Calculations on Sn substituting for In (site 2 of 2) in bixbyite In2O3 (Ia-3) (1 in 16) with DFT-r2SCAN (remark: doubtful) yield an energy of substitution of 0.5 eV.

With DFT (LDA), we obtain for the point defect P_Ge in Ge (1 in every 32 substituted) an energy of substitution of 0.6 eV.

With DFT-PBE, we obtain for the point defect Pd_Co (site 1 of 2) in RuCo4Si10 (C2/m, No. 12) (1 in every 8 substituted) an energy of substitution of 0.5 eV.

With DFT-PBEsol, we obtain for the point defect Ag_Cu in CuMnO2 (P-1, No. 2) (1 in every 8 substituted) an energy of substitution of 0.5 eV.

With DFT-r2SCAN, we obtain for the point defect P_S (site 2 of 4) in ordered W0.75Mo0.25STe (Pm, No. 6) (1 in every 8 substituted) (remark: doubtful: it includes the strain energy of another functional's geometry) an energy of substitution of 1.2 eV.

With SevenNet-0+D3(BJ) (machine-learned potential), we obtain for the point defect Ge_Ga in 2H-GaS (biaxial ε_∥ = -2.25% on (0001), doping level 1/16) an energy of substitution of 0.5 eV.

With MACE-MPA-0 (machine-learned potential), we obtain for the point defect Ge_Sb in In3As2Sb (I-4m2, No. 119) (1 in every 5 substituted) an energy of substitution of 0.4 eV.

With DFT (LDA), we obtain for the point defect Ag_Cd in CdGa2GeN4 (I-4, No. 82) (biaxial ε_∥ = +1.5% on (001), doping level 1/4) (remark: doubtful: it includes the strain energy of another functional's geometry) an energy of substitution of 2.3 eV.